Relaxed structures from a DFT study of Cd on Ga's site at the threading screw (c-type) dislocation in GaN (P63mc)

They can include metastable forms and reference structures, such as a clean host or a free molecule. Learned potentials proposed many of the starting structures, and made any amorphous part.

The defect in the dipole's cell (CdGa335N336, net moment 1 μB), relaxed in r2SCAN:
672
Lattice="17.5781 -19.2567 2.5678 20.6375 19.2567 -2.5087 0 0 10.3674" pbc="T T T"
N 15.375 13.303 -1.4
N 16.965 10.534 -1.342
N 23.313 10.562 -1.299
N 24.894 13.332 -1.289
N 20.139 10.551 -1.243
N 18.543 13.313 -1.193
N 21.72 13.324 -1.161
N 20.11 16.086 -0.953
N 23.289 16.095 -0.992
Ga 13.75 8.695 -0.921
Ga 26.52 8.736 -0.873
Ga 15.345 11.452 -0.807
Ga 15.344 5.947 -0.66
Ga 24.924 5.986 -0.661
Ga 16.941 8.701 -0.686
Ga 23.33 8.728 -0.66
Ga 24.924 11.481 -0.727
Ga 20.136 8.716 -0.596
Ga 18.535 11.459 -0.622
Ga 21.731 11.471 -0.596
Ga 16.93 14.211 -0.58
Ga 18.541 5.963 -0.508
Ga 21.733 5.978 -0.506
Ga 20.125 14.214 -0.464
Ga 23.319 14.224 -0.509
N 4.254 3.241 -0.253
Ga 16.952 3.212 -0.327
Ga 20.141 3.225 -0.275
Ga 23.32 3.243 -0.337
Ga 18.509 16.962 -0.25
Ga 21.699 16.967 -0.228
Ga 12.197 0.462 0.02
Ga 15.384 0.467 -0.008
Ga 18.566 0.471 0.005
Ga 21.734 0.483 0.014
Ga 24.871 0.516 -0.009
N 32.949 3.299 -0.047
N 7.497 3.229 0.057
N 9.262 0.389 0.234
Ga 2.638 2.288 0.23
Ga 23.377 -2.266 0.379
Ga 5.829 2.286 0.352
Ga 34.48 2.282 0.378
N 28.235 -3.179 0.481
Ga 13.825 -2.281 0.482
Cd 31.24 2.031 0.496
N 9.052 5.947 0.499
N 31.224 5.969 0.498
Ga 26.55 -2.248 0.607
N 29.4 3.298 0.743
N 10.619 8.7 0.691
Ga 24.975 -5.024 0.78
N 8.946 -3.142 0.778
N 10.739 3.212 0.805
Ga 32.884 5.018 0.846
N 29.655 8.741 0.751
N 7.428 -5.921 0.924
Ga 12.243 -5.019 0.911
Ga 10.633 -2.241 0.939
Ga 9.051 2.384 0.871
Ga 7.393 5.03 0.871
N 12.222 5.942 0.969
N 28.043 6.006 0.964
N 13.792 8.693 1.035
Ga 10.65 -7.765 1.148
Ga 26.565 -7.792 1.076
N 31.354 -3.152 1.138
Ga 8.985 7.775 1.147
N 26.475 8.749 1.081
N 15.39 11.437 1.146
Ga 28.145 -5.013 1.178
N 24.894 11.504 1.228
N 5.811 -3.161 1.316
N 15.372 5.918 1.297
N 24.895 5.964 1.293
N 16.964 8.685 1.268
N 23.311 8.725 1.294
N 18.553 11.461 1.331
Ga 29.738 -7.795 1.439
Ga 9.062 -4.98 1.366
N 13.8 3.136 1.436
N 26.444 3.183 1.368
Ga 10.582 5.021 1.388
Ga 29.695 5.056 1.372
N 18.551 5.932 1.447
N 21.727 5.949 1.449
N 20.138 8.706 1.357
N 21.724 11.482 1.357
N 16.976 14.219 1.372
N 23.306 14.256 1.445
Ga 7.477 -7.765 1.506
N 34.507 -3.164 1.509
Ga 29.708 -2.195 1.524
Ga 12.163 7.782 1.533
N 20.136 14.237 1.489
N 16.97 3.165 1.63
N 23.315 3.187 1.62
Ga 28.106 7.83 1.569
Ga 13.756 10.531 1.641
Ga 31.321 -5.033 1.669
N 7.161 -0.369 1.663
N 28.192 0.389 1.722
N 20.147 3.179 1.681
Ga 26.518 10.579 1.725
N 18.545 16.996 1.703
N 21.71 17.004 1.726
Ga 5.874 -5.028 1.787
N 4.161 -0.389 1.804
Ga 26.524 5.069 1.833
Ga 15.347 7.779 1.836
Ga 15.37 13.25 1.831
Ga 7.394 -2.251 1.889
N 1.017 -0.408 1.85
N 36.053 -0.405 1.913
N 32.835 -0.341 1.86
N 15.413 0.395 1.948
Ga 28.1 2.34 1.862
Ga 13.751 5.025 1.866
Ga 24.928 7.818 1.86
Ga 16.951 10.523 1.888
Ga 23.332 10.564 1.931
Ga 24.926 13.325 1.939
N 12.25 0.29 1.975
N 18.587 0.418 1.961
N 21.767 0.426 1.972
N 24.952 0.421 1.954
Ga 18.544 7.789 1.997
Ga 21.737 7.806 2.005
Ga 20.14 10.545 1.987
Ga 18.544 13.283 2.034
Ga 32.889 -2.274 2.138
N 29.452 -0.26 2.098
Ga 12.229 2.219 2.052
Ga 16.949 5.04 2.097
Ga 23.334 5.064 2.092
Ga 21.732 13.304 2.067
N 18.624 -16.021 2.248
Ga 4.245 -2.278 2.187
N 2.619 2.352 2.186
Ga 20.143 5.052 2.165
Ga 23.319 16.061 2.235
N 15.436 -16.029 2.304
N 17.017 -2.335 2.278
N 20.208 -2.326 2.261
N 23.408 -2.324 2.339
Ga 8.803 0.344 2.309
Ga 15.379 2.287 2.317
Ga 24.918 2.323 2.293
N 5.805 2.38 2.301
N 34.426 2.358 2.349
Ga 20.125 16.044 2.274
N 13.837 -2.359 2.434
Ga 18.56 2.3 2.398
Ga 21.742 2.31 2.398
N 17.007 -13.284 2.501
N 20.215 -13.283 2.508
N 18.615 -5.069 2.484
N 21.812 -5.064 2.531
N 18.611 -10.546 2.605
N 17.014 -7.807 2.63
N 20.214 -7.806 2.615
N 15.419 -5.077 2.585
N 26.634 -2.337 2.588
Ga 2.596 0.463 2.587
Ga 5.714 0.475 2.583
N 13.804 -13.262 2.659
N 23.426 -13.29 2.689
N 15.41 -10.539 2.686
N 21.816 -10.546 2.682
N 25.008 -5.052 2.736
Ga 17.004 -0.453 2.7
Ga 20.178 -0.446 2.702
Ga 23.358 -0.434 2.727
Ga 26.544 -0.425 2.722
Ga 34.466 0.46 2.671
Ga 37.647 0.456 2.662
Ga 31.353 0.627 2.727
Ga 17.032 -16.975 2.8
N 13.813 -7.81 2.799
N 23.414 -7.802 2.752
Ga 13.845 -0.458 2.752
N 8.965 2.271 2.827
N 31.157 2.488 2.834
N 7.422 5.059 2.824
N 32.847 5.106 2.812
N 25.016 -10.554 2.913
N 12.199 -10.529 2.918
N 12.232 -5.086 2.863
N 10.679 -2.419 2.899
N 26.601 -7.804 3.032
Ga 18.614 -3.201 2.977
Ga 21.799 -3.192 3.012
Ga 4.201 3.212 2.974
Ga 15.418 -14.223 3.12
Ga 18.608 -14.22 3.057
Ga 21.793 -14.221 3.145
N 10.609 -7.764 3.105
N 28.198 -5.071 3.136
Ga 15.443 -3.208 3.067
Ga 10.716 -0.533 3.106
N 9.031 7.764 3.104
Ga 17.016 -11.468 3.236
Ga 20.201 -11.466 3.238
Ga 17.028 -5.958 3.204
Ga 20.207 -5.952 3.181
Ga 24.993 -3.171 3.183
Ga 32.849 3.234 3.239
Ga 15.433 -8.713 3.344
Ga 18.614 -8.712 3.256
Ga 21.796 -8.709 3.321
Ga 23.388 -5.946 3.307
N 9.009 -4.986 3.327
Ga 7.377 3.178 3.269
N 29.619 5.073 3.327
Ga 13.833 -11.457 3.391
Ga 23.383 -11.47 3.4
N 29.784 -7.804 3.396
Ga 13.853 -5.97 3.386
Ga 12.302 -3.237 3.366
N 10.627 4.969 3.35
Ga 24.973 -8.717 3.534
N 7.432 -7.747 3.463
N 29.915 -2.485 3.481
N 12.205 7.749 3.491
N 28.062 7.817 3.525
Ga 12.238 -8.699 3.576
Ga 26.553 -5.96 3.6
N 31.412 -5.092 3.618
N 13.792 10.522 3.596
Ga 10.651 -11.464 3.693
Ga 10.655 -5.928 3.731
N 5.843 -4.976 3.745
Ga 28.172 -3.248 3.694
Ga 8.979 5.922 3.724
Ga 31.289 5.966 3.718
N 26.485 10.575 3.681
N 7.427 -2.169 3.848
N 27.973 2.272 3.822
N 13.797 4.984 3.823
N 26.466 5.048 3.792
N 15.378 7.76 3.792
N 24.897 7.805 3.815
N 16.969 10.528 3.841
N 15.384 13.288 3.783
Ga 9.064 -8.686 3.911
Ga 28.149 -8.72 3.864
Ga 29.664 3.237 3.915
N 18.556 7.776 3.95
Ga 10.572 8.693 3.919
N 20.142 10.547 3.94
N 23.314 10.563 3.885
N 24.894 13.333 3.895
Ga 29.749 -5.977 4.026
Ga 9.078 -3.161 3.982
N 12.243 2.177 3.997
Ga 10.564 3.135 3.998
N 23.309 5.038 4.046
N 21.728 7.793 3.959
Ga 29.703 8.732 3.978
N 18.553 13.302 3.987
N 21.723 13.322 4.022
N 32.987 -2.275 4.08
N 4.252 -2.231 4.143
Ga 29.753 -0.723 4.113
N 16.969 5.01 4.051
N 20.143 5.025 4.119
Ga 7.477 -5.924 4.151
N 24.88 2.284 4.246
Ga 12.154 5.927 4.196
Ga 28.106 5.994 4.187
N 20.119 16.079 4.23
N 23.292 16.094 4.191
N 15.385 2.246 4.27
Ga 13.75 8.692 4.263
Ga 26.518 8.741 4.311
Ga 31.399 -3.318 4.385
N 18.561 2.264 4.352
N 21.731 2.274 4.353
Ga 15.348 11.442 4.378
Ga 5.894 -3.172 4.541
N 2.641 0.502 4.539
N 5.846 0.536 4.516
Ga 15.345 5.946 4.524
Ga 24.923 5.991 4.522
Ga 16.943 8.697 4.498
Ga 23.33 8.729 4.524
Ga 24.923 11.482 4.457
N 34.478 0.487 4.625
N 37.666 0.492 4.616
Ga 26.503 3.269 4.591
Ga 20.137 8.714 4.588
Ga 18.539 11.452 4.562
Ga 21.732 11.469 4.588
Ga 16.942 14.193 4.601
Ga 34.528 -3.237 4.729
N 13.778 -0.507 4.709
N 16.981 -0.489 4.655
N 20.166 -0.482 4.657
N 23.331 -0.48 4.681
N 26.453 -0.467 4.69
N 31.264 0.361 4.677
Ga 13.743 3.198 4.659
Ga 18.543 5.961 4.676
Ga 21.734 5.977 4.678
Ga 20.129 14.21 4.719
Ga 23.32 14.224 4.674
N 17.004 -16.915 4.758
Ga 23.324 3.244 4.85
N 18.603 -3.224 4.932
Ga 7.504 -0.402 4.902
Ga 27.993 0.607 4.899
N 4.249 3.24 4.931
Ga 16.954 3.211 4.857
Ga 20.144 3.224 4.91
Ga 18.521 16.952 4.933
N 18.605 -14.173 5.012
N 15.395 -3.229 5.024
N 21.809 -3.222 4.969
Ga 4.254 -0.448 5.038
Ga 21.704 16.965 4.955
N 15.405 -14.174 5.078
N 21.801 -14.167 5.098
N 20.214 -5.962 5.135
N 25.024 -3.213 5.145
Ga 1.05 -0.459 5.078
Ga 32.898 -0.527 5.069
Ga 36.075 -0.471 5.137
N 10.464 -0.403 5.087
N 17.007 -11.438 5.191
N 20.209 -11.437 5.191
N 18.611 -8.701 5.209
N 17.008 -5.963 5.158
Ga 12.197 0.462 5.203
Ga 15.386 0.467 5.176
Ga 18.571 0.47 5.189
Ga 21.746 0.483 5.198
Ga 24.896 0.515 5.167
N 7.495 3.229 5.24
N 32.837 3.243 5.213
N 13.807 -11.427 5.347
N 15.407 -8.697 5.298
N 21.816 -8.704 5.275
N 13.797 -5.957 5.342
N 23.421 -5.963 5.264
N 12.167 -3.201 5.329
N 23.41 -11.45 5.354
N 9.262 0.389 5.417
Ga 2.632 2.289 5.413
Ga 15.408 -16.054 5.527
Ga 18.6 -16.049 5.476
N 12.199 -8.692 5.533
N 25.015 -8.721 5.491
Ga 17.009 -2.283 5.507
Ga 20.196 -2.278 5.488
Ga 5.827 2.286 5.535
N 26.617 -5.965 5.558
Ga 23.384 -2.266 5.565
Ga 34.469 2.268 5.565
Ga 17.011 -13.3 5.73
Ga 20.193 -13.296 5.737
N 10.606 -11.445 5.651
N 10.59 -5.927 5.69
Ga 18.612 -5.033 5.714
N 28.248 -3.187 5.653
Ga 13.826 -2.281 5.666
N 9.052 5.946 5.683
N 31.228 5.979 5.678
Ga 18.607 -10.543 5.835
N 28.197 -8.733 5.821
Ga 20.205 -7.787 5.845
Ga 15.427 -5.035 5.816
Ga 21.798 -5.03 5.761
Ga 26.572 -2.249 5.8
Ga 13.835 -13.288 5.878
Ga 23.376 -13.304 5.915
Ga 15.426 -10.54 5.916
Ga 21.793 -10.544 5.911
N 9.019 -8.688 5.867
Ga 17.02 -7.787 5.861
Ga 31.282 2.327 5.895
N 29.585 3.227 5.876
N 10.619 8.697 5.875
N 29.656 8.738 5.935
Ga 13.834 -7.785 6.029
Ga 23.39 -7.788 5.981
N 29.793 -5.963 5.982
Ga 24.98 -5.021 5.963
N 8.947 -3.141 5.962
N 10.739 3.211 5.989
Ga 32.883 5.049 6.042
Ga 24.977 -10.559 6.141
Ga 12.24 -10.535 6.144
N 7.429 -5.919 6.107
Ga 12.244 -5.018 6.095
Ga 10.633 -2.241 6.123
Ga 9.05 2.384 6.054
Ga 7.392 5.029 6.054
N 28.063 5.974 6.144
N 12.222 5.94 6.153
N 13.793 8.69 6.219
Ga 10.651 -7.763 6.332
Ga 26.565 -7.793 6.259
N 31.393 -3.19 6.312
Ga 8.984 7.773 6.33
N 26.484 8.737 6.266
N 15.392 11.43 6.331
Ga 28.147 -5.021 6.364
N 24.898 11.499 6.412
N 5.812 -3.161 6.5
N 26.52 3.163 6.547
Ga 29.713 5.038 6.53
N 15.373 5.916 6.481
N 24.91 5.951 6.478
N 16.966 8.681 6.452
N 20.141 8.701 6.541
N 23.316 8.719 6.478
N 18.558 11.453 6.515
N 21.727 11.478 6.541
Ga 29.739 -7.8 6.623
Ga 9.062 -4.979 6.55
N 13.801 3.135 6.62
Ga 10.582 5.021 6.572
N 18.554 5.929 6.631
N 21.734 5.944 6.633
N 16.986 14.198 6.554
N 23.308 14.253 6.629
Ga 7.477 -7.763 6.689
N 34.535 -3.192 6.684
Ga 29.738 -2.262 6.706
Ga 12.163 7.781 6.717
Ga 28.115 7.813 6.748
N 20.14 14.232 6.673
N 7.162 -0.369 6.846
N 28.295 0.35 6.845
N 16.974 3.164 6.814
N 23.341 3.18 6.805
Ga 13.757 10.528 6.824
Ga 31.332 -5.053 6.861
N 20.157 3.177 6.865
Ga 26.522 10.572 6.909
N 18.55 16.986 6.888
N 21.714 17.001 6.909
Ga 5.875 -5.027 6.971
N 1.024 -0.41 7.033
N 4.163 -0.389 6.988
N 32.916 -0.419 7.015
Ga 13.752 5.024 7.05
Ga 26.539 5.054 7.024
Ga 15.348 7.778 7.02
Ga 24.934 7.81 7.044
Ga 15.372 13.245 7.015
Ga 7.396 -2.25 7.073
N 36.073 -0.418 7.095
N 15.415 0.394 7.132
N 18.592 0.418 7.145
N 24.988 0.407 7.128
Ga 28.178 2.305 7.054
Ga 16.953 10.52 7.072
Ga 23.335 10.559 7.115
Ga 24.928 13.321 7.123
N 29.548 -0.326 7.199
N 12.251 0.289 7.158
N 21.78 0.424 7.155
Ga 12.229 2.218 7.236
Ga 18.547 7.787 7.181
Ga 21.741 7.802 7.19
Ga 20.144 10.541 7.171
Ga 18.551 13.273 7.219
Ga 32.924 -2.324 7.321
Ga 16.951 5.039 7.281
Ga 20.148 5.049 7.349
Ga 23.342 5.058 7.277
Ga 21.735 13.301 7.251
N 18.613 -16.021 7.431
Ga 4.248 -2.278 7.37
N 20.21 -2.326 7.444
N 2.623 2.351 7.369
Ga 23.321 16.058 7.419
N 15.404 -16.023 7.484
N 17.018 -2.335 7.462
N 23.412 -2.325 7.523
Ga 8.805 0.344 7.492
Ga 15.381 2.287 7.5
Ga 24.953 2.312 7.47
N 34.471 2.333 7.517
N 5.806 2.38 7.485
Ga 20.13 16.04 7.458
N 13.838 -2.36 7.618
Ga 18.565 2.299 7.581
Ga 21.756 2.308 7.582
N 17.003 -13.286 7.685
N 20.213 -13.284 7.692
N 18.615 -5.069 7.668
N 21.811 -5.064 7.715
N 13.8 -13.275 7.836
N 18.61 -10.547 7.789
N 17.013 -7.808 7.814
N 20.213 -7.806 7.799
N 15.42 -5.077 7.769
N 26.644 -2.349 7.774
Ga 2.6 0.462 7.77
Ga 5.716 0.475 7.767
Ga 31.388 0.475 7.806
Ga 37.657 0.453 7.844
N 23.425 -13.292 7.872
N 15.407 -10.544 7.87
N 21.815 -10.547 7.865
N 23.412 -7.804 7.936
N 25.007 -5.056 7.918
Ga 13.846 -0.458 7.936
Ga 17.006 -0.453 7.883
Ga 20.184 -0.445 7.886
Ga 23.372 -0.435 7.911
Ga 26.571 -0.439 7.936
Ga 34.489 0.437 7.861
N 31.282 2.365 7.855
Ga 17.017 -16.971 7.981
N 13.813 -7.811 7.982
N 12.232 -5.087 8.047
N 8.966 2.271 8.011
N 7.422 5.059 8.008
N 32.845 5.102 7.983
N 25.014 -10.557 8.096
N 12.2 -10.53 8.102
N 10.679 -2.42 8.082
Ga 18.606 -14.22 8.241
N 26.597 -7.813 8.215
Ga 18.616 -3.2 8.161
Ga 21.8 -3.192 8.196
Ga 4.204 3.212 8.158
Ga 15.418 -14.224 8.31
Ga 21.792 -14.221 8.328
N 10.609 -7.765 8.289
N 28.187 -5.095 8.32
Ga 15.444 -3.208 8.251
Ga 10.716 -0.534 8.29
N 9.031 7.764 8.288
Ga 17.016 -11.469 8.421
Ga 20.201 -11.466 8.422
Ga 18.613 -8.712 8.44
Ga 17.028 -5.959 8.388
Ga 20.207 -5.953 8.364
Ga 24.993 -3.175 8.367
Ga 32.913 3.215 8.407
Ga 15.432 -8.715 8.528
Ga 21.795 -8.71 8.504
Ga 23.386 -5.947 8.491
N 9.01 -4.987 8.511
Ga 12.302 -3.238 8.55
Ga 7.377 3.178 8.453
N 10.627 4.97 8.534
N 29.627 5.036 8.494
Ga 13.831 -11.46 8.576
Ga 23.382 -11.472 8.584
N 29.784 -7.811 8.58
N 7.432 -7.75 8.647
Ga 13.853 -5.971 8.57
N 29.895 -2.563 8.624
Ga 24.97 -8.721 8.718
N 12.205 7.75 8.675
N 28.066 7.804 8.704
Ga 12.239 -8.7 8.76
Ga 26.545 -5.971 8.785
N 31.415 -5.107 8.809
N 13.79 10.526 8.781
Ga 10.652 -11.459 8.881
Ga 10.655 -5.929 8.915
N 5.844 -4.977 8.929
Ga 28.166 -3.274 8.885
Ga 8.979 5.922 8.908
Ga 31.295 5.947 8.909
N 26.486 10.57 8.864
Ga 28.148 -8.723 9.048
N 7.428 -2.169 9.032
N 27.951 2.213 8.999
N 13.797 4.984 9.007
N 26.469 5.032 8.98
N 15.378 7.762 8.976
N 24.898 7.801 8.998
Ga 9.064 -8.688 9.095
N 18.554 7.778 9.133
N 21.727 7.794 9.142
Ga 10.572 8.694 9.102
Ga 29.747 -5.983 9.208
Ga 9.078 -3.162 9.166
Ga 29.688 -0.781 9.239
N 12.242 2.177 9.18
Ga 10.564 3.136 9.181
Ga 29.559 3.261 9.197
N 16.968 5.011 9.235
N 23.307 5.038 9.23
Ga 29.703 8.726 9.163
Ga 7.477 -5.926 9.335
N 33.006 -2.338 9.262
N 4.254 -2.232 9.326
N 20.141 5.026 9.302
N 24.868 2.276 9.42
Ga 12.154 5.928 9.38
Ga 28.102 5.988 9.382
N 15.383 2.247 9.454
N 18.558 2.265 9.535
N 21.726 2.274 9.535
Ga 31.382 -3.318 9.564
Ga 5.895 -3.174 9.725
N 31.302 0.131 9.681
N 2.644 0.501 9.723
N 5.848 0.536 9.699
N 16.977 -0.49 9.838
N 20.157 -0.483 9.839
N 34.486 0.47 9.818
N 37.673 0.488 9.799
Ga 13.742 3.198 9.842
Ga 26.498 3.243 9.78
N 17.016 -16.918 9.937
Ga 34.541 -3.263 9.917
N 13.777 -0.507 9.892
N 23.311 -0.481 9.863
N 26.392 -0.485 9.895
N 18.6 -3.226 10.116
Ga 7.505 -0.403 10.085
Ga 28.019 0.481 10.109
N 18.605 -14.173 10.196
N 15.393 -3.23 10.207
N 21.803 -3.224 10.152
Ga 32.916 -0.575 10.23
Ga 4.256 -0.449 10.222
N 15.404 -14.179 10.265
N 21.801 -14.166 10.282
N 17.006 -5.964 10.342
N 20.212 -5.964 10.319
N 25.01 -3.224 10.327
Ga 1.055 -0.462 10.262
Ga 36.083 -0.476 10.321
N 10.463 -0.404 10.271
N 17.006 -11.439 10.374
N 20.209 -11.437 10.375
N 18.61 -8.702 10.393
N 23.417 -5.966 10.448
N 23.41 -11.45 10.538
N 13.806 -11.433 10.529
N 15.406 -8.699 10.481
N 21.815 -8.705 10.458
N 13.796 -5.959 10.526
N 12.167 -3.203 10.513
Ga 15.429 -16.061 10.716
Ga 18.606 -16.05 10.66
N 12.198 -8.696 10.717
N 25.014 -8.722 10.675
N 26.614 -5.965 10.745
Ga 17.007 -2.283 10.691
Ga 20.193 -2.279 10.672
N 10.604 -11.459 10.839
Ga 17.011 -13.301 10.915
Ga 20.193 -13.296 10.921
N 10.59 -5.93 10.874
Ga 18.611 -5.034 10.898
Ga 21.796 -5.031 10.944
Ga 18.607 -10.544 11.019
N 28.197 -8.731 11.005
Ga 17.019 -7.788 11.045
Ga 20.204 -7.788 11.029
Ga 15.426 -5.036 10.999
Ga 13.831 -13.294 11.073
Ga 23.376 -13.304 11.099
Ga 15.425 -10.542 11.1
Ga 21.792 -10.545 11.095
N 9.019 -8.693 11.051
Ga 13.833 -7.788 11.213
Ga 23.388 -7.79 11.165
N 29.788 -5.958 11.166
Ga 24.977 -10.558 11.325
Ga 12.239 -10.541 11.329
